Computed values

compound  symmetry  system  theory  remark  result
tetragonal LiPdH  #123  r2SCAN structure  HSE06 + Boltzmann transport with a constant relaxation time  the same calculation in r2SCAN missed its lab check on Hall coefficients for a constant mean free path; a component's sign depends on the scattering that is assumed  ordinary RH at 295 K (H ∥ a, low-field limit, negative if electron-like) -1.62 ×10⁻¹⁰ m³/C; ordinary weak-field Hall coefficient at 295 K with the field along the c axis (negative for electron-like carriers) 3.35 ×10⁻¹⁰ m³/C; ordinary RH at 295 K (low-field limit, directional average, negative if electron-like) 0.041 ×10⁻¹⁰ m³/C
lone Cu ad-atom directly on RuAl(110), with no layer in between  -  -  transition-state theory on RPBE with rev-vdW-DF2's prefactor  the same calculation in r2SCAN+rVV10 missed its lab check on barriers  hopping rate per path in the easiest direction at 25 °C 3.1e+06 s⁻¹; hopping rate per path in the easiest direction at 100 °C 3.8e+07 s⁻¹; hopping rate per path in the easiest direction at 250 °C 6.7e+08 s⁻¹; hopping rate per path in the easiest direction at 400 °C 3.3e+09 s⁻¹
amorphous InGaZnO4 (cooled at 3 K/ps)  -  O atom (bonded to 1 Ga and 3 Zn; 3.76 Å from the defect) at an O vacancy (charge +2; the missing O was bonded to 1 In, 1 Ga and 1 Zn; nearest metals Ga at 2.2 Å, In at 2.3 Å, Zn at 2.3 Å, Zn at 2.7 Å and Zn at 3.2 Å)  HSE06 on r2SCAN geometries  such values missed their lab check; a learned potential made the glass  ¹⁷O quadrupole coupling constant (C_Q) -3.48 MHz
transition state of the gas-phase ligand exchange Mo(CH2CHCH2)Cp(CO)2 + Zn(C2H5)2 → Mo(C2H5)Cp(CO)2 + Zn(CH2CHCH2)(C2H5)  -  singlet path, step 1 of 2  ωB97X-D3(BJ)  -  Mo–C separation for the bond that undergoes scission in the reaction 2.22 Å; MBO of the Mo–C bond that breaks in the reaction 1.02; Zn–C separation for the bond that undergoes scission in the reaction 1.98 Å; MBO of the Zn–C bond that breaks in the reaction 0.97; r(Mo–C) for the bond made in the reaction 3.42 Å; Mayer bond order of the Mo–C bond formed in the reaction 0.04
amorphous 4:1:1 indium-gallium-zinc oxide  -  O atom (bonded to 2 In and 2 Ga at 1.93 to 2.27 Å), defect-free, quenched sample 3  LAK on r2SCAN geometries  such values missed their lab check; a learned potential made the glass  ¹⁷O quadrupole coupling constant (C_Q) 3.63 MHz
aqueous [Cu(C6H5O7)(OH)(H2O)]²⁻  -  distorted square pyramidal, doublet, ligand bound by 1 alcohol OH and 2 carboxyl O, protonated at coordinated alcohol O; ligand, in any protonation state: citrate  B3LYP-D4/C-PCM with no outer waters  -  shortest Cu–ligand bond distance among the carboxyl O donors 1.980 Å; longest Cu–O coordination bond length to a carboxyl donor atom 2.011 Å; bond length from Cu to the ligand's alcohol OH 2.283 Å; Cu–O(hydroxide) bond distance 1.896 Å; Cu–OH₂ distance 2.085 Å
a 6-atom Ir cluster on a free monolayer of MoS2, with one top S in 16 missing  -  lowest form found, unreacted with the surface  rev-vdW-DF2  the same calculation in r2SCAN+rVV10 missed its lab check; each separated part has a vacancy of its own  binding energy per atom relative to isolated adatoms (positive = bound) -0.13 eV; E_4 + E_2 − EN (adsorbed clusters, N the total number of atoms) -0.48 eV; E_3 + E_3 − EN (adsorbed clusters, N the total number of atoms) -0.24 eV
gas-phase reaction Sb(NEt2)3 + NH3 → Sb(NH2)(NEt2)2 + HNEt2  -  -  ωB97M(2)//PBE0-D3(BJ)  not checked against measurements; the barrier from the reactants' complex may be much higher  apparent enthalpy barrier of the single step at 298 K, relative to infinitely separated reactants 79.0 kJ/mol
the aqueous cleavage of the Si-Si bond of SiH(OSiH3)2-SiH3 (a cluster model of silicon's native oxide) by OH⁻  -  3 further explicit waters, etchant at 1 mol/L, associative path  ωB97M-V/SMD//B3LYP-D4  this method missed its lab check; the change with temperature is unreliable; rough, as its top isn't a saddle  Gibbs free energy barrier at 80 °C (largest rise from the reactants or any preceding minimum) 51.9 kJ/mol; common logarithm of the transition-state theory (TST) rate per bond per second in 1 molar etchant at 80 °C 5.2
CH3Cl(ads) on IrAl(110) with Al/Ir termination  -  -  rev-vdW-DF2  this method missed its lab check  ΔE_ads (negative for stable adsorption) -0.43 eV; formation energy relative to CH4(g), HCl(g) and H2(g) 0.42 eV
amorphous Al2O3 with 7.2 OH per nm²  -  reaction O-H* + MoO2Cl2 → O-MoO2Cl* + HCl at a full inhibitor layer of 1-octanethiol (bound by OctSH + OH* → C8H17S* + H2O; 4.5 per nm²), less one molecule per cell,, 1.11 nm² cell, gas at 10 Pa  transition-state theory on HSE06-D3(BJ)//r2SCAN+rVV10  not checked against measurements; one patch of a glass that a learned potential made; the slab has a lower form; with estimated vibrations  common logarithm of the forward reaction rate coefficient (per second, from the adsorbed state) at 400 °C 4.7
SiMe3(OMe) adsorbed on bare RuO2(110)  -  coverage 0.85 per nm², intact  r2SCAN+rVV10  the slab's magnetism is unchecked; the slab's magnetism is probably much exaggerated; at best metastable, as a reacted form is lower in r2SCAN+rVV10  net atoms-in-molecules (Bader) charge on the adsorbate 0.18 e; change in work function on adsorption (ΔΦ) -1.13 eV; adsorbate spin magnetic moment from Hirshfeld partitioning (absolute value) 0.02 Bohr magnetons
H2O(ads) on TiN(100) with N/Ti termination  -  -  detailed balance with unit sticking on r2SCAN+rVV10//rev-vdW-DF2  the same calculation in rev-vdW-DF2 missed its lab check on binding energies  desorption rate constant at 200 °C, log10(k/s⁻¹) 8.4; desorption rate constant at 300 °C, log10(k/s⁻¹) 9.5; desorption rate constant at 400 °C, log10(k/s⁻¹) 10.3
Cu(111) (clean surface)  -  inhibitor layer of pinacolborane (bound by HBpin → BC6H12O2* + ½ H2), 1.48 nm² cell  RPBE//r2SCAN+rVV10  r2SCAN+rVV10 missed its lab check on layers' densities and losses  saturation coverage, until sites run out or further molecules gain over 0.5 eV less than the first 2.0 molecules per nm²
loss of neutral HfCl3 on electron ionization of gaseous HfCl3(NSi2H6) to leave a rearranged NSi2H6⁺ cation and 2 free electrons  -  -  B2GP-PLYP-D3(BJ)//ωB97X-D3(BJ)  not checked against measurements  thermodynamic energy threshold E_thr at 0 K 10.93 eV
gas-phase dissociative electron attachment e⁻ + GaMe2(NiPr2) → GaMe(NiPr2)⁻ + CH3  -  -  ωB97M-V//ωB97X-D3(BJ)  not checked against measurements  thermodynamic energy threshold E_thr at 0 K 2.02 eV
wurtzite GaN  P63mc  Mn on Ga's site, charge -1, 5 unpaired electrons, no free-carrier scattering, 1e20 defects/cm³, averaged over directions  PBEsol (partly with r2SCAN force constants) + T-matrix and Boltzmann transport  the same calculation in r2SCAN missed its lab check on dopants that give free carriers; leaves out scattering by the defect's spin or reorientation  lattice thermal conductivity at 300 K with defect scattering from the mass difference only 206 W/(m·K)
gaseous RhI3  -  -  ωB97M-V//PBE0-D3(BJ)  -  ΔEST (ET − ES) 32.4 kJ/mol; energy of the quintet relative to the singlet 56.3 kJ/mol
amorphous SiO2 film surface with an areal OH density of 4.1/nm²  -  reaction O-H* + CoCp2 → O-Co(C5H5)* + CpH (CoCp2 = bis(cyclopentadienyl)cobalt) at a full inhibitor layer of acetic acid (bound by AcOH + OH* → C2H3O2* + H2O; 3.4 per nm²), less one molecule per cell,, 1.45 nm² cell  HSE06-D3(BJ)//r2SCAN+rVV10  not checked against measurements; one patch of a glass that a learned potential made; the slab has a lower form  apparent barrier (transition state vs. separated reactants) 0.94 eV; reaction barrier from the adsorbed state 1.61 eV; transition-state energy difference between the inhibited and uninhibited surfaces (inhibited − uninhibited, each at its best site) 0.80 eV; reaction energy to the adsorbed products, relative to the separated reactants 0.10 eV
amorphous In-Ga oxide (In:Ga = 3:1)  -  O atom (bonded to 3 In; 3.03 Å from the defect) at an O vacancy holding one H (charge +1; as H on metal; the missing O was bonded to 1 In and 2 Ga; nearest metals Ga at 1.8 Å, Ga at 2.2 Å, In at 2.3 Å, In at 3.2 Å and Ga at 3.2 Å)  LAK on r2SCAN geometries  such values missed their lab check; a learned potential made the glass  ¹⁷O quadrupole coupling constant (C_Q) 5.29 MHz
removal of residual Cl from SiO2 via Si–Cl cleavage by HF2⁻(aq) in the cluster model Si(OSiH3)(OH)2-Cl  -  3 further explicit waters, etchant at 1 mol/L, associative path  DLPNO-CCSD(T)/CBS//B3LYP-D4 plus ωB97M-V/SMD solvation  this method missed its lab check; the change with temperature is unreliable  common logarithm of the transition-state theory (TST) rate per bond per second in 1 molar etchant at 80 °C 6.6
amorphous 1:3:2 indium-gallium-zinc oxide  -  Ga atom (bonded to 4 O; 3.51 Å from the defect) at an O vacancy holding two H (charge +2; as one H on metal and a hydroxyl; the missing O was bonded to 2 In and 1 Ga; nearest metals Ga at 1.9 Å, In at 2.1 Å, In at 2.2 Å, Ga at 3.2 Å and Ga at 3.2 Å)  HSE06 on r2SCAN geometries  such values missed their lab check; a learned potential made the glass  ⁷¹Ga quadrupolar coupling constant C_Q 15.4 MHz
an O vacancy with added N near the interface of amorphous SiO2 on amorphous InGaZnO4 (model 2)  -  2.3 Å into the amorphous InGaZnO4 from interface 1  r2SCAN  one site in one model; the defect moves or rebonds away from this site; an unsure charge correction; a lower structure may be missing; not checked against measurements  energy released on binding a free N atom, with the Fermi level at the conduction-band minimum of amorphous InGaZnO4 3.26 eV
V_O in a monoclinic-HfO2(001) stack between TiN(111) electrodes  -  0.9 Å from the electrode's outer plane at interface 2, at a site bonded to 1 Hf + 3 Ti, 6.3×10¹³ per cm²  r2SCAN  one site in one model; not checked against measurements  E_f at the electrode's EF (O2 molecule reference) 5.27 eV; scavenging energy to move this site's O into the electrode (negative if favourable), on an inner site of the electrode's N, which is pushed towards the interface or into it 5.19 eV; scavenging energy for moving this site's O into an existing N vacancy in the electrode (negative = favourable) 0.43 eV; O transfer energy from this site to the nearer interface (negative = favourable) -0.42 eV
gas-phase reaction Sc(NEtMe)3 → ScH(NEtMe)2 + MeN=CHMe  -  -  CCSD(T)//PBE0-D3(BJ)  not checked against measurements; the saddle lies below the separated products  Δ‡H at 298 K (one step) 91.0 kJ/mol
hydroxylated monoclinic ZrO2(-111) facet bearing 4.5 bridging OH groups per square nanometer  -  reaction O-H* + Ru(EtCp)2 → O-Ru(EtCp)* + EtCpH (Ru(EtCp)2 = bis(ethylcyclopentadienyl)ruthenium) at a full inhibitor layer of 3-hexyne (bound by hexyne + H* → C6H11*; 3.0 per nm²), less one molecule per cell,, 1.33 nm² cell, gas at 10 Pa  transition-state theory on r2SCAN+rVV10  not checked against measurements; the reference layer relaxed to a lower form; with estimated vibrations  log₁₀ of the net reaction rate per surface site (s⁻¹) at 150 °C, side reactions ignored -22.6; log₁₀ of the net reaction rate per surface site (s⁻¹) at 250 °C, side reactions ignored -17.3; log₁₀ of the net reaction rate per surface site (s⁻¹) at 350 °C, side reactions ignored -13.8
gaseous TaI  -  name: tantalum monoiodide  PBE0-D3(BJ)//ωB97X-D3(BJ)  the singlet is spin-contaminated, so the true gap may differ much; a ground state's spin is unsure  electronic energy of the singlet state with respect to the quintet state 0.47 eV
amorphous 2:1:1 indium-gallium-zinc oxide  -  Ga atom (bonded to 5 O; 3.90 Å from the defect) at an O vacancy (charge 0; the missing O was bonded to 4 In; nearest metals In at 1.7 Å, In at 1.9 Å, In at 2.4 Å, In at 2.7 Å and In at 3.6 Å)  LAK on r2SCAN geometries  such values missed their lab check; a learned potential made the glass  ⁷¹Ga quadrupolar coupling constant C_Q 9.3 MHz
Sc-doped rutile TiO2 with 1 Sc replacing Ti and 1 interstitial H per 16 formula units  -  lowest arrangement found, stress-free, space group P1, the ideal rutile cell's axes a ≤ b  LDA  not checked against measurements; the rutile cell can't hold a distortion that may lower it; functionals disagree on how polar it is; undoped rutile TiO2 comes out much too soft; includes local shifts around the defects  average polar shift of Ti in the a direction 0.015 Å; average Ti polar off-centering along b 0.006 Å; mean polar displacement Δ_Ti along c 0.012 Å
h-BN-like Al0.67Sc0.33N with 2.08% Lu substitution on the cation sublattice, layers constrained to be planar  -  stress-free, one quasi-random Al31Sc16LuN48 cell  LDA  not checked against measurements  energy referenced to the wurtzite polymorph 30.0 meV per formula unit
gaseous NbI  -  name: niobium monoiodide  PBE0-D3(BJ)//ωB97X-D3(BJ)  not checked against measurements; probably a little low, as the bonds to iodine come out too short  vertical first electron affinity 1.20 eV
amorphous 2:2:1 indium-gallium-zinc oxide  -  O atom (bonded to 2 In, 1 Ga and 2 Zn at 1.97 to 2.60 Å), defect-free, quenched sample 3  r2SCAN  such values missed their lab check; a learned potential made the glass  ¹⁷O quadrupole coupling constant (C_Q) -2.44 MHz; ηQ 0.77